First-principles data

At the DFT (r2SCAN) level, a Zn atom (neighbours O at 1.98, 2.00 and 2.05 Å; H at 1.62 Å; nearest metal Zn at 3.00 Å; 1.62 Å from the defect) at an O vacancy with one H 2.9 Å away (charge -1; as H on metal; the missing O was bonded to 1 Ga and 2 Zn; the metals nearest to the vacant site are Ga at 1.5 Å, Zn at 1.7 Å, Zn at 1.8 Å, Zn at 2.7 Å and Ga at 3.3 Å) in amorphous indium gallium zinc oxide with an atomic ratio of In:Ga:Zn = 1:3:6 (remark: not checked against measurements; a learned potential made the glass; metals trap two of the electrons, and in HSE06 such forms are almost never as stable as charge +1; without the cell's charged background, about 0.2 eV higher per unit of positive charge; with the core hole its sign may differ) shows an initial-state Zn 1s core-level binding energy shift relative to the Zn average in the defect-free film of 0.26 eV and a defect-induced initial-state shift in the Zn 1s binding energy of the same atom of -0.35 eV.
According to DFT (r2SCAN), a Zn atom (bonded to 4 O; 3.26 Å from the defect) at interstitial H (charge -1; as H on metal; nearest metals In at 1.8 Å, In at 2.0 Å, Zn at 2.4 Å, Zn at 2.7 Å and In at 3.2 Å) in amorphous indium gallium zinc oxide with an atomic ratio of In:Ga:Zn = 2:1:2 (remark: not checked against measurements; a learned potential made the glass; usually not the lowest form at this charge; without the cell's charged background, about 0.2 eV higher per unit of positive charge; with the core hole its sign may differ) has an initial-state Zn 1s core-level binding energy shift relative to the Zn average in the defect-free film of -0.20 eV and a defect-induced initial-state shift in the Zn 1s binding energy of the same atom of 0.12 eV.
At the DFT (r2SCAN) level, a Zn atom (bonded to 5 O; 3.92 Å from the defect) at an O vacancy holding two H (charge 0; as two H on metals; the missing O was bonded to 4 Zn; nearest metals Zn at 1.9 Å, Zn at 1.9 Å, Zn at 2.3 Å, Zn at 2.4 Å and Zn at 3.1 Å) in amorphous indium-zinc oxide (1:5 In:Zn) (remark: not checked against measurements; a learned potential made the glass; with the core hole its sign may differ) shows an initial-state Zn 1s core-level binding energy shift relative to the Zn average in the defect-free film of -0.54 eV and a defect-induced initial-state shift in the Zn 1s binding energy of the same atom of 0.04 eV.
According to DFT (r2SCAN), a Zn atom (bonded to 4 O; 3.56 Å from the defect) at an O vacancy holding one H (charge -1; as H on metal; the missing O was bonded to 1 Ga and 3 Zn; nearest metals Ga at 1.6 Å, Zn at 1.7 Å, Zn at 2.1 Å, Zn at 2.2 Å and Zn at 3.0 Å) in amorphous gallium-zinc oxide (1:5 Ga:Zn) (remark: not checked against measurements; a learned potential made the glass; it may ionize in a larger cell; metals trap two of the electrons, and in HSE06 such forms are almost never as stable as charge +1; without the cell's charged background, about 0.2 eV higher per unit of positive charge; with the core hole its sign may differ) has an initial-state Zn 1s core-level binding energy shift relative to the Zn average in the defect-free film of -0.06 eV and a defect-induced initial-state shift in the Zn 1s binding energy of the same atom of -0.18 eV.
At the DFT (r2SCAN) level, a Zn atom (bonded to 6 O; 3.53 Å from the defect) at interstitial H (charge -1; as a hydroxyl; nearest metals Ga at 2.2 Å, Zn at 2.3 Å, In at 2.4 Å, In at 3.0 Å and In at 3.0 Å) in amorphous indium gallium zinc oxide with an atomic ratio of In:Ga:Zn = 2:1:1 (remark: not checked against measurements; a learned potential made the glass; it may ionize in a larger cell; metals trap two of the electrons, and in HSE06 such forms are almost never as stable as charge +1; without the cell's charged background, about 0.2 eV higher per unit of positive charge; with the core hole its sign may differ) shows an initial-state Zn 1s core-level binding energy shift relative to the Zn average in the defect-free film of -0.45 eV and a defect-induced initial-state shift in the Zn 1s binding energy of the same atom of -0.07 eV.
At the DFT (r2SCAN) level, a Zn atom (bonded to 4 O; to 5 O without the defect; 2.44 Å from the defect) at an O vacancy holding two H (charge +2; as one H on metal and a hydroxyl; the missing O was bonded to 2 In and 2 Zn; nearest metals In at 2.1 Å, Zn at 2.1 Å, Zn at 2.4 Å, In at 2.8 Å and Zn at 3.0 Å) in amorphous indium-zinc oxide (1:2 In:Zn) (remark: not checked against measurements; a learned potential made the glass; without the cell's charged background, about 0.2 eV higher per unit of positive charge; with the core hole its sign may differ) shows an initial-state Zn 1s core-level binding energy shift relative to the Zn average in the defect-free film of 0.08 eV and a defect-induced initial-state shift in the Zn 1s binding energy of the same atom of 0.51 eV.
According to DFT (r2SCAN), a Zn atom (neighbours O at 1.92, 1.98 and 2.08 Å; H at 1.75 Å; nearest metal Zn at 2.95 Å; 1.75 Å from the defect) at an O vacancy with one H 3.0 Å away (charge -1; as H on metal; the missing O was bonded to 2 Ga and 2 Zn; the metals nearest to the vacant site are Ga at 1.1 Å, Ga at 1.7 Å, Zn at 2.5 Å, Ga at 3.2 Å and Zn at 3.4 Å) in amorphous gallium-zinc oxide (2:1 Ga:Zn) (remark: not checked against measurements; a learned potential made the glass; metals trap two of the electrons; includes a lasting rearrangement of the glass; without the cell's charged background, about 0.2 eV higher per unit of positive charge; with the core hole its sign may differ) has an initial-state Zn 1s core-level binding energy shift relative to the Zn average in the defect-free film of 0.37 eV and a defect-induced initial-state shift in the Zn 1s binding energy of the same atom of 0.00 eV.
At the DFT (r2SCAN) level, a Zn atom (with a share of the trapped electrons; neighbours O at 1.98 and 1.98 Å; H at 1.94 Å; nearest metal Ga at 2.49 Å; 1.23 Å from the defect) at an O vacancy holding one H (charge -1; as H on metal; the missing O was bonded to 1 Ga and 2 Zn; nearest metals Zn at 1.2 Å, Zn at 1.8 Å, Ga at 1.9 Å, Zn at 3.3 Å and Ga at 3.8 Å) in amorphous InGaZnO4 of low density (5.53 g/cm³) (remark: not checked against measurements; a learned potential made the glass; it may ionize in a larger cell; metals trap two of the electrons, and in HSE06 such forms are almost never as stable as charge +1; without the cell's charged background, about 0.2 eV higher per unit of positive charge; with the core hole its sign may differ) shows an initial-state Zn 1s core-level binding energy shift relative to the Zn average in the defect-free film of 0.48 eV and a defect-induced initial-state shift in the Zn 1s binding energy of the same atom of 0.86 eV.
At the DFT (r2SCAN) level, a Zn atom (bonded to 4 O; 2.73 Å from the defect) at an O vacancy holding two H (charge 0; as two H on metals; the missing O was bonded to 4 Zn; nearest metals Zn at 1.7 Å, Zn at 2.0 Å, Zn at 2.5 Å, Zn at 3.1 Å and Zn at 3.4 Å) in amorphous indium-zinc oxide (1:3 In:Zn) (remark: not checked against measurements; a learned potential made the glass; includes a lasting rearrangement of the glass; with the core hole its sign may differ) shows an initial-state Zn 1s core-level binding energy shift relative to the Zn average in the defect-free film of -0.21 eV and a defect-induced initial-state shift in the Zn 1s binding energy of the same atom of -0.15 eV.
At the DFT (r2SCAN) level, a Zn atom (with a share of the trapped electrons; neighbours O at 1.97, 2.04 and 2.13 Å; nearest metal In at 2.57 Å; 2.4 Å from the defect) at interstitial H (charge -1; as a hydroxyl; nearest metals Zn at 2.4 Å, Zn at 2.4 Å, Zn at 2.4 Å, Ga at 2.6 Å and In at 2.7 Å) in amorphous In-Ga-Zn oxide (In:Ga:Zn = 1:3:2) (remark: not checked against measurements; a learned potential made the glass; metals trap two of the electrons, and in HSE06 such forms are almost never as stable as charge +1; includes a lasting rearrangement of the glass; without the cell's charged background, about 0.2 eV higher per unit of positive charge; with the core hole its sign may differ) shows an initial-state Zn 1s core-level binding energy shift relative to the Zn average in the defect-free film of 0.26 eV and a defect-induced initial-state shift in the Zn 1s binding energy of the same atom of 0.28 eV.
According to DFT (r2SCAN), a Zn atom (bonded to 3 O; 2.55 Å from the defect) at interstitial H (charge -1; as a hydroxyl; nearest metals Zn at 2.5 Å, Zn at 2.6 Å, Ga at 2.6 Å, Zn at 2.7 Å and Zn at 3.0 Å) in amorphous indium gallium zinc oxide with an atomic ratio of In:Ga:Zn = 5:1:6 (remark: not checked against measurements; a learned potential made the glass; it may ionize in a larger cell; metals trap two of the electrons, and in HSE06 such forms are almost never as stable as charge +1; includes a lasting rearrangement of the glass; without the cell's charged background, about 0.2 eV higher per unit of positive charge; with the core hole its sign may differ) has an initial-state Zn 1s core-level binding energy shift relative to the Zn average in the defect-free film of 0.62 eV and a defect-induced initial-state shift in the Zn 1s binding energy of the same atom of -0.22 eV.
At the DFT (r2SCAN) level, a Zn atom (bonded to 5 O and 1 H; to 5 O without the defect; 1.86 Å from the defect) at an O vacancy holding two H (charge 0; as two H on metals; the missing O was bonded to 3 Ga and 1 Zn; nearest metals Ga at 1.7 Å, Ga at 2.0 Å, Ga at 2.4 Å, Zn at 2.7 Å and Ga at 3.5 Å) in amorphous indium gallium zinc oxide with an atomic ratio of In:Ga:Zn = 1:4:1 (remark: not checked against measurements; a learned potential made the glass; with the core hole its sign may differ) shows an initial-state Zn 1s core-level binding energy shift relative to the Zn average in the defect-free film of 0.11 eV and a defect-induced initial-state shift in the Zn 1s binding energy of the same atom of -0.19 eV.
According to DFT (r2SCAN), a Zn atom (bonded to 4 O; 3.65 Å from the defect) at an O vacancy holding two H (charge +2; as one H on metal and a hydroxyl; the missing O was bonded to 2 Ga and 1 Zn; nearest metals Ga at 1.7 Å, Ga at 1.9 Å, Zn at 2.3 Å, Zn at 2.7 Å and Ga at 3.4 Å) in amorphous gallium-zinc oxide (1:1 Ga:Zn) (remark: not checked against measurements; a learned potential made the glass; without the cell's charged background, about 0.2 eV higher per unit of positive charge; with the core hole its sign may differ) has an initial-state Zn 1s core-level binding energy shift relative to the Zn average in the defect-free film of -0.21 eV and a defect-induced initial-state shift in the Zn 1s binding energy of the same atom of 0.01 eV.
At the DFT (r2SCAN) level, a Zn atom (bonded to 4 O; 3.53 Å from the defect) at an O vacancy holding one H (charge +1; as H on metal; the missing O was bonded to 1 Ga and 2 Zn; nearest metals Ga at 1.8 Å, Zn at 1.9 Å, Zn at 2.6 Å, Zn at 3.4 Å and Ga at 3.4 Å) in amorphous Ga-Zn oxide (Ga:Zn = 1:2) (remark: not checked against measurements; a learned potential made the glass; without the cell's charged background, about 0.2 eV higher per unit of positive charge; with the core hole its sign may differ) shows an initial-state Zn 1s core-level binding energy shift relative to the Zn average in the defect-free film of 0.08 eV and a defect-induced initial-state shift in the Zn 1s binding energy of the same atom of 0.06 eV.
At the DFT (r2SCAN) level, a Zn atom (bonded to 4 O; 2.62 Å from the defect) at interstitial H (charge -1; as a hydroxyl; nearest metals Zn at 2.5 Å, Zn at 2.6 Å, Zn at 2.7 Å, In at 2.9 Å and Zn at 3.2 Å) in amorphous In-Zn oxide (In:Zn = 1:1) (remark: not checked against measurements; a learned potential made the glass; it may ionize in a larger cell; metals trap two of the electrons, and in HSE06 such forms are almost never as stable as charge +1; without the cell's charged background, about 0.2 eV higher per unit of positive charge; with the core hole its sign may differ) shows an initial-state Zn 1s core-level binding energy shift relative to the Zn average in the defect-free film of -0.05 eV and a defect-induced initial-state shift in the Zn 1s binding energy of the same atom of -0.49 eV.
According to DFT (r2SCAN), a Zn atom (bonded to 4 O; 3.96 Å from the defect) at interstitial H (charge +1; as a hydroxyl; nearest metals Zn at 2.3 Å, Ga at 2.6 Å, Ga at 2.7 Å, In at 2.9 Å and Zn at 2.9 Å) in amorphous indium gallium zinc oxide with an atomic ratio of In:Ga:Zn = 1:1:4 (remark: not checked against measurements; a learned potential made the glass; without the cell's charged background, about 0.2 eV higher per unit of positive charge; with the core hole its sign may differ) has an initial-state Zn 1s core-level binding energy shift relative to the Zn average in the defect-free film of 0.64 eV and a defect-induced initial-state shift in the Zn 1s binding energy of the same atom of 0.10 eV.
At the DFT (r2SCAN) level, a Zn atom (bonded to 4 O; 3.20 Å from the defect) at an O vacancy (charge +2; the missing O was bonded to 1 Ga and 3 Zn; nearest metals Zn at 2.2 Å, Zn at 2.3 Å, Zn at 2.3 Å, Ga at 2.7 Å and Zn at 3.2 Å) in amorphous indium gallium zinc oxide with an atomic ratio of In:Ga:Zn = 1:1:2 (remark: not checked against measurements; a learned potential made the glass; without the cell's charged background, about 0.2 eV higher per unit of positive charge; with the core hole its sign may differ) shows an initial-state Zn 1s core-level binding energy shift relative to the Zn average in the defect-free film of 0.35 eV and a defect-induced initial-state shift in the Zn 1s binding energy of the same atom of 0.21 eV.
At the DFT (r2SCAN) level, a Zn atom (bonded to 4 O; 3.94 Å from the defect) at an O vacancy with one H 3.8 Å away (charge -1; as H on metal; the missing O was bonded to 3 In and 1 Zn; the metals nearest to the vacant site are Zn at 1.8 Å, In at 1.8 Å, In at 2.2 Å, Zn at 2.9 Å and In at 3.2 Å) in amorphous indium-zinc oxide (2:1 In:Zn) (remark: not checked against measurements; a learned potential made the glass; it may ionize in a larger cell; metals trap two of the electrons, and in HSE06 such forms are almost never as stable as charge +1; without the cell's charged background, about 0.2 eV higher per unit of positive charge; with the core hole its sign may differ) shows an initial-state Zn 1s core-level binding energy shift relative to the Zn average in the defect-free film of 0.40 eV and a defect-induced initial-state shift in the Zn 1s binding energy of the same atom of 0.07 eV.
At the DFT (r2SCAN) level, a Zn atom (bonded to 4 O; 3.00 Å from the defect) at an O vacancy holding two H (charge 0; as two H on metals; the missing O was bonded to 3 In; nearest metals In at 2.0 Å, In at 2.1 Å, In at 2.2 Å, In at 3.3 Å and Zn at 3.3 Å) in amorphous indium-zinc oxide (5:1 In:Zn) (remark: not checked against measurements; a learned potential made the glass; with the core hole its sign may differ) shows an initial-state Zn 1s core-level binding energy shift relative to the Zn average in the defect-free film of 0.35 eV and a defect-induced initial-state shift in the Zn 1s binding energy of the same atom of 0.30 eV.
According to DFT (r2SCAN), a Zn atom (bonded to 5 O; 3.92 Å from the defect) at an O vacancy with one H 6.0 Å away (charge -1; as H on metal; the missing O was bonded to 1 In and 2 Ga; the metals nearest to the vacant site are In at 2.0 Å, Zn at 2.3 Å, Ga at 2.5 Å, Ga at 3.0 Å and In at 3.1 Å) in amorphous indium gallium zinc oxide with an atomic ratio of In:Ga:Zn = 2:3:1 (remark: not checked against measurements; a learned potential made the glass; it may ionize in a larger cell; metals trap two of the electrons, and in HSE06 such forms are almost never as stable as charge +1; without the cell's charged background, about 0.2 eV higher per unit of positive charge; with the core hole its sign may differ) has an initial-state Zn 1s core-level binding energy shift relative to the Zn average in the defect-free film of 0.10 eV and a defect-induced initial-state shift in the Zn 1s binding energy of the same atom of -0.02 eV.
At the DFT (r2SCAN) level, a Zn atom (bonded to 4 O; 2.50 Å from the defect) at an O vacancy with one H 2.5 Å away (charge -1; as H on metal; the missing O was bonded to 3 In and 1 Zn; the metals nearest to the vacant site are In at 1.6 Å, In at 1.8 Å, Zn at 2.7 Å, In at 2.7 Å and In at 3.3 Å) in amorphous indium gallium zinc oxide with an atomic ratio of In:Ga:Zn = 5:1:3 (remark: not checked against measurements; a learned potential made the glass; metals trap two of the electrons, and in HSE06 such forms are almost never as stable as charge +1; without the cell's charged background, about 0.2 eV higher per unit of positive charge; with the core hole its sign may differ) shows an initial-state Zn 1s core-level binding energy shift relative to the Zn average in the defect-free film of 0.19 eV and a defect-induced initial-state shift in the Zn 1s binding energy of the same atom of 0.26 eV.
According to DFT (r2SCAN), a Zn atom (bonded to 4 O; 3.99 Å from the defect) at an O vacancy with one H 2.2 Å away (charge -1; as H on metal; the missing O was bonded to 2 In and 2 Ga; the metals nearest to the vacant site are In at 1.5 Å, Zn at 1.7 Å, In at 2.3 Å, Ga at 2.8 Å and Ga at 3.7 Å) in amorphous indium gallium zinc oxide with an atomic ratio of In:Ga:Zn = 4:2:3 (remark: not checked against measurements; a learned potential made the glass; metals trap two of the electrons, and in HSE06 such forms are almost never as stable as charge +1; without the cell's charged background, about 0.2 eV higher per unit of positive charge; with the core hole its sign may differ) has an initial-state Zn 1s core-level binding energy shift relative to the Zn average in the defect-free film of -0.54 eV and a defect-induced initial-state shift in the Zn 1s binding energy of the same atom of -0.01 eV.
According to DFT (r2SCAN), a Zn atom (bonded to 3 O; 3.78 Å from the defect) at an O vacancy (charge 0; the missing O was bonded to 1 Ga and 2 Zn; nearest metals Ga at 1.4 Å, Zn at 1.5 Å, Zn at 2.1 Å, Zn at 3.1 Å and In at 3.5 Å) in amorphous In-Ga-Zn oxide (In:Ga:Zn = 2:1:3) (remark: not checked against measurements; a learned potential made the glass; with the core hole its sign may differ) has an initial-state Zn 1s core-level binding energy shift relative to the Zn average in the defect-free film of 0.51 eV and a defect-induced initial-state shift in the Zn 1s binding energy of the same atom of 0.00 eV.
According to DFT (r2SCAN), a Zn atom (bonded to 4 O; 3.06 Å from the defect) at an O vacancy (charge +2; the missing O was bonded to 2 In and 2 Zn; nearest metals Zn at 2.1 Å, In at 2.2 Å, In at 2.4 Å, Zn at 3.1 Å and In at 3.8 Å) in amorphous indium gallium zinc oxide with an atomic ratio of In:Ga:Zn = 3:1:1 (remark: not checked against measurements; a learned potential made the glass; without the cell's charged background, about 0.2 eV higher per unit of positive charge; with the core hole its sign may differ) has an initial-state Zn 1s core-level binding energy shift relative to the Zn average in the defect-free film of 0.15 eV and a defect-induced initial-state shift in the Zn 1s binding energy of the same atom of -0.08 eV.